Within HSE06, monoclinic Cr$_3$CsS$_5$ in #12 is found to have a computed smallest valence-to-conduction band separation at the same k-point of 2.12 eV.
Within HSE06, monoclinic InTe$_2$ in #12 is found to have a computed smallest valence-to-conduction band separation at the same k-point of 0.09 eV, a computed energy gap including spin-orbit interaction of 0.11 eV and a computed lowest direct energy gap with spin–orbit effects of 0.11 eV.
Within HSE06, monoclinic GdMoO$_5$ in #14 is found to have a computed smallest valence-to-conduction band separation at the same k-point of 3.89 eV.
Within HSE06, monoclinic C$_{10}$H$_{13}$N$_3$O$_3$ in #4 is found to have a computed smallest valence-to-conduction band separation at the same k-point of 2.52 eV and a computed energy gap including spin-orbit interaction of 2.51 eV.
orthorhombic I$_5$KNa$_4$ in #71 was studied in HSE06, where its computed smallest valence-to-conduction band separation at the same k-point equals 4.70 eV, its computed energy gap including spin-orbit interaction equals 4.35 eV and its computed lowest direct energy gap with spin–orbit effects equals 4.35 eV.
Within r2SCAN, tetragonal GaScSr in #129 is found to have a computed smallest valence-to-conduction band separation at the same k-point of 0.19 eV.
Within HSE06, orthorhombic MoNi$_3$O$_{10}$Te$_2$ in #19 is found to have a computed smallest valence-to-conduction band separation at the same k-point of 4.01 eV and a computed energy gap including spin-orbit interaction of 3.98 eV.
monoclinic As$_6$Ba$_3$La$_2$U in #12 was studied in HSE06, where its computed smallest valence-to-conduction band separation at the same k-point equals 1.10 eV, its computed energy gap including spin-orbit interaction equals 0.98 eV and its computed lowest direct energy gap with spin–orbit effects equals 1.09 eV.